First-principles data

| Formula | Space group | System | Functional | S (ne = 10¹⁹ cm⁻³, T = 600 K, τ⁻¹ ∝ DOS) [μV K⁻¹] | Thermopower at 600 K for 10¹⁹ cm⁻³ hole doping with a scattering rate proportional to the density of states [μV K⁻¹] |
|---|---|---|---|---|---|
| Ag3Cu3Ta2Te8 | #160 | temperature: 600, bands: hse06, doping: 19 | Boltzmann transport with scattering in proportion to the density of states (r²SCAN's bands fitted to HSE06's, with spin-orbit coupling) | -444 | 270 |
| In5Ga2N7 | #144 | temperature: 600, bands: hse06, doping: 19 | Boltzmann transport with scattering in proportion to the density of states (r²SCAN's bands fitted to HSE06's, with spin-orbit coupling) | -70 | 456 |
| TlNbS3 | #62 | temperature: 600, bands: hse06, doping: 19 | Boltzmann transport with scattering in proportion to the density of states (r²SCAN's bands fitted to HSE06's, with spin-orbit coupling) | -400 | 388 |
| ordered TlIn1.5Ga1.5Te7 | #82 | temperature: 600, bands: hse06, doping: 19 | Boltzmann transport with scattering in proportion to the density of states (r²SCAN's bands fitted to HSE06's, with spin-orbit coupling) | -261 | 434 |
| ordered NaIn0.5Ga0.5Ge2 | #9 | temperature: 600, bands: hse06, doping: 19 | Boltzmann transport with scattering in proportion to the density of states (r²SCAN's bands fitted to HSE06's, with spin-orbit coupling) | -303 | 308 |
| NbTe3I | C2/c | temperature: 600, bands: hse06, doping: 19 | Boltzmann transport with scattering in proportion to the density of states (r²SCAN's bands fitted to HSE06's, with spin-orbit coupling) | -418 | 397 |
| CuAu3Ga2Al2Te8 | P-4 | temperature: 600, bands: hse06, doping: 19 | Boltzmann transport with scattering in proportion to the density of states (r²SCAN's bands fitted to HSE06's, with spin-orbit coupling) | -50 | 249 |
| Cu2AuVSe4 | #144 | temperature: 600, bands: hse06, doping: 19 | Boltzmann transport with scattering in proportion to the density of states (r²SCAN's bands fitted to HSE06's, with spin-orbit coupling) | -516 | 386 |
| Na2AuP | #63 | temperature: 600, bands: hse06, doping: 19 | Boltzmann transport with scattering in proportion to the density of states (r²SCAN's bands fitted to HSE06's, with spin-orbit coupling) | -207 | 270 |
| ordered Cd0.5Zn0.5As | #29 | temperature: 600, bands: hse06, doping: 19 | Boltzmann transport with scattering in proportion to the density of states (r²SCAN's bands fitted to HSE06's, with spin-orbit coupling) | -293 | 238 |